First-principles data

Ca$_2$ZnNAs (P2$_1$/m), (100) facet, slab thickness = 6.3 Å; SOGGA; computed min. direct gap 0.350 eV
CuCrSnSe$_4$ (Imma); PBEsol; N(E) within ~0.4 eV of E$_F$ 0.305 states/eV per atom; spin polarisation of the electronic states near the Fermi level 20.16 %; largest local spin magnetic moment μ$_{spin}$ 2.662 μB